crystal; method; remark; result
amorphous GaNdO3 on 4H-SiC; r2SCAN with hybrid band edges; "a learned potential made the glass; this method failed a lab check: barrier for electrons; 4f levels left out"; electron barrier 0.055 eV
Ca0.5Pb0.5Hf0.25Ti0.75O3/KTaO3 on SrTiO3(001); a dielectric-dependent hybrid with spin–orbit coupling; this method failed a lab check: barrier for electrons; electron barrier from the first layer into the second -0.092 eV
Ge2ON2 (110) [Cmc21]/Ta3N5 (110) [Cmcm] heterostructure; r2SCAN+rVV10 with HSE06 band edges; -; "valence offset (film less substrate) -1.11 eV; conduction offset (film less substrate) 1.12 eV"
Hf (0001) [P63/mmc] on top of IrSb3 (110) [Im-3]; r2SCAN+rVV10; -; shortest distance across 2.50 Å
P-3m1 Co2AlSi2(11-20) on I4/mcm RbN3(001); r2SCAN+rVV10; -; "shortest distance across 1.71 Å; interface dipole 0.69 eV"
AuAl2–Si (110) interface; r2SCAN with HSE06 band edges; this method failed its lab check; "electron barrier 0.74 eV; hole barrier 0.38 eV"
PtS (110) [P42/mmc] on top of CaPdF6 (11-20) [R-3]; r2SCAN+rVV10; -; "work of separation 0.77 J/m²; shortest distance across 1.97 Å; interface dipole -1.51 eV"
Ge2Sb2Te5 (0001) [P-3m1] contacted by YSi2 (10-11) [P6/mmm]; r2SCAN+rVV10 with HSE06 band edges; this method failed a lab check: a barrier's change between two metals on one substrate; "electron barrier -0.11 eV; hole barrier 0.44 eV"
InAs0.125P0.4375Sb0.4375/InSb0.375P0.625 heterojunction on a (001) GaSb substrate; HSE06 with spin–orbit coupling; -; "electron barrier from the first layer into the second 0.034 eV; hole barrier from the first layer into the second 0.084 eV; calculated first layer's gap 0.414 eV; calculated second layer's gap 0.531 eV"
RuO2 (110)/ML MoSSe (S side down) junction; r2SCAN+rVV10; -; "unrelaxed work of separation 0.414 J/m²; spacing 2.345 Å; work function of the contact 5.458 eV; change of vacuum level on adding the sheet -0.758 eV"
SrN6 (011) [Fddd] on top of Sb2Se3 (100) [Pnma]; r2SCAN+rVV10; -; "work of separation 0.25 J/m²; shortest distance across 3.24 Å; interface dipole 0.13 eV"
TiSi–Si (001) interface, with interfacial Te; DFT-r2SCAN; -; interface energy 1.59 J/m²